Computed values

| crystal | space group | system | observed | functional | result |
|---|---|---|---|---|---|
| B1 SrTe | - | - | density = 4.83 g/cm³ (rock-salt), cohesive energy = 660 kJ/mol (heats of formation) | r2SCAN meta-GGA | density 4.74 g/cm³; cohesive energy 4.07 eV/atom |
| HfOS | P213 | - | - | r2SCAN meta-GGA | highest vibration at Γ, without the longitudinal shift 597 cm⁻¹; strongest Raman line between 120 and 400 cm⁻¹ 319 cm⁻¹; scattering efficiency of the strongest Raman line between 120 and 400 cm⁻¹ 309.4 10⁻⁹ per cm and steradian; scattering efficiency of all the Raman lines between 120 and 400 cm⁻¹, longitudinal ones aside 757.5 10⁻⁹ per cm and steradian; share of the strongest Raman line between 120 and 400 cm⁻¹ in the spectrum's area 25 % |
| PtHgO | R3m, No. 160 | - | - | optB86b-vdW | net moment 0.00 μB per atom |
| Lu2S | P-3m1 | - | - | DFT (PBEsol) | energy of formation -1.29 eV per atom |
| LuHS | P-6m2, No. 187 | - | - | r²SCAN+D4 | mean electron mass 0.30 electron masses |
| LiBrO<sub>3</sub>·H<sub>2</sub>O | P1, No. 1 | gap: HSE06, wavelength: 589, thickness: 500 | - | r²SCAN with independent particles and HSE06's gap, at long wavelengths | long-wave refractive index by independent particles 1.72; long-wave birefringence by independent particles 0.268 |
| Si3P2 | P21/m | - | - | DD-r²SCANH | excess of the least direct gap over the band gap by DD-r2SCANH 0.06 eV |
| In<sub>2</sub>MgSe<sub>4</sub> | R-3m, No. 166 | - | - | r²SCAN+rVV10 | calculated least direct gap 0.85 eV |
| AcLiSbH | P3m1, No. 156 | - | - | r²SCAN, of the electrons alone, at long wavelengths | refractive index 3.168; birefringence 0.129 |
| Nb<sub>3</sub>CsS<sub>6</sub> | P1, No. 1 | - | - | r2SCAN meta-GGA | largest atomic moment 0.20 μB; magnetisation 0.00 T; size of the spin polarisation at Fermi level 5 % |
| Nb<sub>3</sub>TaNd<sub>4</sub>O<sub>16</sub> | P2, No. 3 | - | - | r²SCAN, at 300 K with vibrations | volume at 300 K with vibrations by r2SCAN 13.56 Å³ per atom |
| ScSbO4 | Cmmm | - | - | r²SCAN, of the electrons alone, at long wavelengths | refractive index 2.035; birefringence 0.185 |
| LiSc2Be8P8 | C2/m | - | - | r2SCAN meta-GGA | volume 14.7 Å³ per atom |
| NdOBr | P4/nmm, No. 129 | - | - | r2SCAN meta-GGA | electronic permittivity 4.41 |
| Al<sub>2</sub>CaS<sub>4</sub> | I-4, No. 82 | - | - | DFT (PBEsol) | volume 22.0 Å³ per atom |
| ScY<sub>3</sub>CaSi<sub>3</sub> | P-6c2, No. 188 | - | - | r2SCAN meta-GGA | net moment 0.00 μB per atom |